| formula | space group | case | theory | remark | result | lab value |
|---|---|---|---|---|---|---|
| CaLaPbSn₅ | Pmm2 | 3/3 SL | PBE | - | calculated band gap 0.00 eV | - |
| ordered CsSn₀.₅Ge₀.₅I₂Br | Pmmm | 1/1 SL | PW91 | - | calculated band gap 1.00 eV | - |
| NbSSe | - | freestanding sheet | PBE+D3(BJ) | - | calculated band gap 0.00 eV | - |
| MgI₂ | - | freestanding sheet, bilayer, parallel stacking, I over Mg | HSE06 | - | calculated smallest direct gap 4.877 eV | - |
| ordered Ge₀.₅Sn₀.₅O₂ | P2₁/m | - | HSE03 | - | calculated band gap 2.89 eV | - |
| Cu₃Se₂ | P4mm | - | PBEsol | - | E_f -0.11 eV per atom | Cu3Se2 (P-421m): formation enthalpy = -96.8 kJ/mol, or -0.20065 eV/atom (298 K) |
| ordered AlSb₀.₅As₀.₅ | Pmn2₁ | 2/2 SL | PET-MAD-S 1.6 (machine-learned potential) | - | Voigt–Reuss–Hill shear modulus 33.47 GPa; Young's modulus E in the Hill approximation 84.18 GPa; VRH Poisson's ratio 0.258; calculated Vickers hardness (empirical relation) 5.054 GPa; isotropic aggregate VP 5.067 km/s; transverse sound velocity vt of the polycrystalline aggregate 2.896 km/s | - |
| ordered Ba₀.₅Sr₀.₅PtAl | Pmm2 | 2/2 SL | PBEsol | - | calculated band gap 0.00 eV | - |
| ordered Al₀.₅In₀.₅BSb₂ | P4̄m2 | 1/1 SL | MACE-MPA-0 (machine-learned potential) | doubtful: it relaxed to a cell whose proportions differ from the given one's by over 8% | Voigt–Reuss–Hill shear modulus 18.37 GPa; Young's modulus E in the Hill approximation 50.19 GPa; elastic constant C11 82.64 GPa; elastic constant C12 37.94 GPa; elastic constant C13 60.73 GPa; elastic constant C33 96.37 GPa | - |
| WS₂ | - | freestanding sheet, bilayer, 180° twist, S on top of S | optB88-vdW | - | calculated band gap 1.57 eV | - |
| TiMo2RuN2 | Imm2 | - | revPBE | - | average DOS within approximately ±0.4 eV of the Fermi level 0.578 states/eV per atom | - |
| MnFeNi₂Ge₂ | P6̄m2 | 2/2 SL | PET-OMat-S (machine-learned potential) | - | Voigt–Reuss–Hill shear modulus 51.00 GPa; Young's modulus E in the Hill approximation 135.5 GPa | - |
| ordered Ta₀.₅Nb₀.₅WCN | Pmm2 | 1/1 SL | r2SCAN | - | ρ 13.50 g/cc; mean nearest-neighbour (NN) spacing 2.208 Å; lattice parameter along the a axis 2.859 Å; b-axis length 2.936 Å; lattice parameter c 10.16 Å; mean interatomic distance between tantalum and its 6 nearest neighbouring atoms 2.209 Å | - |
| ordered Zn₀.₅Hg₀.₅S | Pmn2₁ | - | PBE0@PBE | - | calculated band gap 2.25 eV | - |
| ordered Ta₀.₅Nb₀.₅As₀.₂₅P₀.₇₅ | Pm | 2/2 SL | MACE-MPA-0 (machine-learned potential) | - | E_f -0.84 eV per atom | - |
| MnCrNi₂As₂ | Pmm2 | 1/1 SL | PBEsol | - | average DOS within approximately ±0.4 eV of the Fermi level 0.712 states/eV per atom; spin polarization near the Fermi level -12.68 %; maximum spin magnetic moment on a single atom 2.475 Bohr magnetons | - |